First-principles data

Task: estimate the HSE06 ΔSCF on r2SCAN+rVV10 geometries result for a Cl atom (bonded to Sn; 4.5 Å above the adsorbate-free surface's top heavy atom) of intact adsorbed SnCl4 on (101) face of alpha-cristobalite SiO₂ carrying 4.9 hydroxyls per square nanometre as single silanols (0.61 nm⁻² coverage) (remark: its lab check passed, but had no case like this).
Answer: core-level Cl 2p3/2 binding energy (from the vacuum level of the adsorbate-free surface, calibrated to one measured line) 204.71 eV

Task: estimate the r2SCAN ΔSCF on r2SCAN+rVV10 geometries result for a Cl atom (bonded to Si of the surface) of reacted BCl3 (split into BCl2 (on Ni and Si) and Cl (on Si)) on clean (010) face of orthorhombic NiSi (Pnma, shortest axis b) (0.89 nm⁻² coverage) (remark: its lab check passed, but had no case like this; the thin slab distorts; the surface is metastable, as it has a lower form; other products may be lower).
Answer: core-level Cl 2p3/2 binding energy (from the Fermi level, calibrated to one measured line) 198.45 eV